Simulation summary

| Formula | Case | Method | Sr–O(sulphuryl) bond length [Å] | d<sub>min</sub>(Sr–OH2) [Å] | Maximum Sr–O(water) bond length [Å] |
|---|---|---|---|---|---|
| aqueous [Sr(HSO4)(H2O)7]⁺ | square antiprismatic, singlet, ligand bound by 1 sulfuryl O, protonated at sulfuryl O; ligand, in any protonation state: sulfate | B3LYP-D4/C-PCM with no outer waters | 2.602 | 2.600 | 2.719 |